DFT results

Task: estimate the an optimally tuned hybrid (PBE-based, with a spin-orbit correction) result for Na6SrBr8 (space group Fm-3m).
Answer: calculated difference between the minimum direct gap and the fundamental gap with the optimally tuned hybrid functional 0.00 eV

Task: estimate the HSE06 hybrid DFT result for magnesium metastannate (space group Pna2$_{1}$).
Answer: net magnetization 0.00 μ_B/atom

Task: estimate the r2SCAN+U result for the nickel titanium oxide NiTi$_{2}$O$_{5}$ (space group Cmcm).
Answer: calculated smallest direct band-gap energy E$_{g}$,dir 2.52 eV

Q: What does r2SCAN meta-GGA give for the (111) facet of thortveitite-type scandium pyrogermanate?
A: The γ$_{surf}$ is 1.13 J m-2.